Calculated properties

Crystal	Symmetry	System	Method	Remark	Result
germanium	-	C_Ge defect, neutral defects at 1e20 cm⁻³	PBEsol (partly with r²SCAN force constants) + T-matrix and Boltzmann transport	the same calculation in r2SCAN missed its lab check; the host's gap nearly or wholly closes in this functional; sensitive to a small gap between the defect's levels	average mass-only phonon-defect scattering rate at 0.5 THz 0.0094 ns⁻¹; average mass-only phonon-defect scattering rate at 1 THz 0.16 ns⁻¹; average mass-only phonon-defect scattering rate at 1.5 THz 1.0 ns⁻¹; average mass-only phonon-defect scattering rate at 2 THz 5.9 ns⁻¹; average mass-only phonon-defect scattering rate at 3 THz 31 ns⁻¹; average mass-only phonon-defect scattering rate at 4 THz 8.1 ns⁻¹
the gas-phase ion-pair formation e⁻ + SeMe(NCO) → Se(NCO)⁻ + CH3⁺ + e⁻	-	-	CCSD(T)//ωB97X-D3(BJ)	not checked against measurements	minimum energy thermochemically required for the reaction at 0 K 9.78 eV
clean (1̄11) facet of m-HfO₂	-	reaction Hf* + CH3OH(g) → Hf(OCH3)* + H* (on O) at a top Hf atom (originally bonded to 6 O), in-plane supercell area: 1.31 nm2	RPBE//r²SCAN+rVV10	not checked against measurements	energy change on ligand uptake -0.70 eV
gas-phase reaction SiBr(NMe2)3 → SiBr(NMe2)2 + NMe2	-	-	ωB97M-V//PBE0-D3(BJ)	not checked against measurements	BDE at 298 K 412.3 kJ mol⁻¹; ΔG_rxn at 298 K and 1 bar 355 kJ mol⁻¹; ΔG_rxn at 500 K and 1 bar 315 kJ mol⁻¹; ΔG_rxn at 700 K and 1 bar 275 kJ mol⁻¹
La-substituted Al₀.₈₃Sc₀.₁₇N in the layered hexagonal phase, kept flat, with La at 12.5% cation-site occupancy	-	fully relaxed, single Al₃₄Sc₈La₆N₄₈ SQS	r²SCAN+rVV10	-	CN_eff(N) 4.0; mean N bond length 2.002 angstrom
vacuum-separated ZrO₂ (010) slab containing 6 cation layers and constructed from the monoclinic structure (space group P21/c)	-	NH substituted for O on both faces, 1 per face per 27 Å² cell	LDA on r²SCAN+rVV10 geometries	not checked against measurements; sensitive to the arrangement of H	magnitude of the vacuum-level offset between the two faces 0.00 eV
interstitial H in amorphous InGaZnO4	-	168-atom sample no. 7	HSE06 hybrid DFT	a learned potential made the glass; the activation energy is too high, to judge by measurements	migration energy for long-range transport measured from the global-minimum site, charge state +1 1.22 eV
gaseous SiMe2Br	-	name: bromodimethylsilicon	ωB97X-D3(BJ)	-	Si(center)–C(ligand) distance 1.872 angstrom; Si–Br distance 2.234 angstrom; angle Br-Si-C 108 °; carbon–silicon–carbon angle 112 °
Zn atom dissolved interstitially in amorphous LaAlO₃	-	charge state 0, ground-state site in each structural model, averaged over models	r2SCAN meta-GGA	a learned potential made the glass	Bader effective charge of Zn, positive for electron loss 0.17 e; total magnetic moment 0 μB
dried amorphous SiO2, with strained, exposed Si and 1.4 free OH per nm²	-	Mo atom (in C6H18MoN3; bonded to 3 N, and to 3 O of the surface) of reacted Mo(NMe2)4 (split into C6H18MoN3 (on O) and C2H6N (on Si)), coverage 0.69 per nm²	r²SCAN+rVV10	one small patch, and a learned potential made the glass; the surface is metastable, as it has a lower form; other products may be lower	min. Mo-N bond distance 1.93 angstrom; longest Mo–N bond length 1.97 angstrom; shortest Mo–O bond length to the surface 2.15 angstrom; longest adsorbate–surface Mo–O bond 2.52 angstrom; height z (z = 0 at the top heavy atom of the adsorbate-free surface) 0.9 angstrom
an adatom of K on free-standing monolayer 2H-MoTe2	-	-	r²SCAN+rVV10	depends on the cell's size; a carrier spreads over the cell; such values missed their lab check	charge-state transition level (0/1+) referenced to the VBM 0.88 eV; charge-state transition level (0/1+) under the CBM 0.30 eV; vacuum-aligned ε(+1/0) -4.20 eV
a free-standing (001) film of 6 cation layers cut from anatase (I41/amd) TiO2	-	2×2 cell, with 6 H2O taken up on each face per 57 Å² cell	PBEsol on r²SCAN+rVV10 geometries	not checked against measurements; these methods wrongly put other TiO2 phases below rutile	energy relative to bulk rutile (P42/mnm) and isolated H₂O at 0 K -223.5 meV per cation; total energy of the uncleaved crystal relative to that of bulk rutile (space group P42/mnm) -63.4 meV per cation
clean α-Al₂O₃(0001)	-	O atom (in C2F3O2; bonded to C; accepting an H bond from O) of reacted CF3COOH (split into C2F3O2 (on Al) and H (on O)), surface coverage 0.73 nm⁻²	r²SCAN on r²SCAN+rVV10 geometries	other products may be lower	Bader charge on O in the ground state -1.19 e
3C-carborundum	F4̄3m	Ag hopping between interstitial positions, path: the lowest for long-range travel, charge +1	r2SCAN meta-GGA	a rival form or path lies close; not checked against measurements	migration barrier at a hydrostatic volumetric strain of -1.5% 1.045 eV; migration barrier at a hydrostatic volumetric strain of +1.5% 1.007 eV; activation energy for migration in the most favorable orientation, (001) biaxial strain of -2% 1.020 eV; activation energy for migration in the most favorable orientation, (001) biaxial strain of +2% 0.951 eV; lowest migration barrier over all orientations with uniaxial stress along [110] giving -1% strain 0.917 eV; lowest migration barrier over all orientations with uniaxial stress along [110] giving +1% strain 0.891 eV
amorphous InGaZnO_x (In/Ga/Zn molar ratio 1/3/2)	-	H atom (neighbours Ga at 1.56 Å (which has 3 O), Zn at 1.92 Å (3 O); nearest O at 2.51 and 2.71 Å) at an O vacancy holding two H (charge +1; as two H on metals; the missing O was bonded to 1 In, 1 Ga and 2 Zn; nearest metals Ga at 1.7 Å, Zn at 1.9 Å, Zn at 2.3 Å, In at 2.8 Å and Zn at 3.5 Å)	LAK on r²SCAN geometries	a learned potential made the glass; this form is never the stable one in HSE06	l = 0 component of the spin population in the atom's PAW augmentation sphere 0.013 electrons
rutile SnO2	P42/mnm	interstitial As	HSE06 hybrid DFT	a lower state may be missing; this method missed its lab check	maximum stable charge state 5 e; lowest stable net charge 0.00 e